Computed values

GeNi6Ga in P4/mmm
functional: DFT-HSE06
remark: doubtful: it includes the strain energy of another functional's geometry
formation energy: -0.32 eV/atom

ScAu6Zn in P4/mmm
functional: DFT (LDA)
formation energy: -0.33 eV/atom

Fe7Al in Fm-3m
functional: OFR2
formation energy: 0.01 eV/atom

MnCr2PbSe6 in R3
functional: MACE-MPA-0 (machine-learned potential)
formation energy: -0.40 eV/atom

Hf2Te3SCl4 in Cm
functional: r²SCAN-L
remark: doubtful: it includes the strain energy of another functional's geometry
formation energy: -1.32 eV/atom

W2Mo2CrC5 in Amm2
functional: DFT-r2SCAN
formation energy: -0.11 eV/atom

RbAlBiH in P3m1
functional: DFT (LDA)
formation energy: -0.33 eV/atom

Fe7Co in I4/mmm
functional: DFT (LDA)
formation energy: 0.01 eV/atom

V2P in I4/mcm
functional: DFT-r2SCAN
formation energy: -0.72 eV/atom

Fe3Pt2 in I4/mmm
functional: r²SCAN+rVV10
remark: doubtful: it includes the strain energy of another functional's geometry
formation energy: -0.17 eV/atom

Sc5Co4Sn in P4/mmm
functional: DFT-r2SCAN
remark: doubtful: it relaxed to a cell whose proportions differ from the given one's by over 8%
formation energy: -0.39 eV/atom

Ca2Al2S2Se3 in P-3m1
functional: PET-OMAD-S (machine-learned potential)
remark: doubtful: it includes the strain energy of another functional's geometry
formation energy: -1.41 eV/atom